Calculated properties

| crystal | case | method | remark | quadrupole coupling C_Q of ¹⁷O [MHz] | field-gradient asymmetry η |
|---|---|---|---|---|---|
| amorphous In-Ga-Zn-O (In:Ga:Zn = 3:1:1) | O atom (neighbours Ga at 1.88 Å (which has 4 O), Zn at 2.17 Å (4 O), In at 2.20 Å (6 O), In at 2.23 Å (5 O); 2.69 Å from the defect) at an O vacancy (charge +2; the missing O was bonded to 3 In and 1 Ga; nearest metals Ga at 2.1 Å, In at 2.5 Å, In at 2.5 Å, In at 2.7 Å and In at 3.3 Å) | LAK on r²SCAN geometries | such values missed their lab check; a learned potential made the glass | -2.68 | 0.57 |